tetragonal Zr2GeSiO8 in P-4m2, Sb_Zr, 1 in 4 | DFT-LDA | substitution energy 8.30 eV
TiTaC2 in R-3m, P substituting for C, 1 in 14 | MACE-MPA-0 (machine-learned potential) | substitution energy 0.90 eV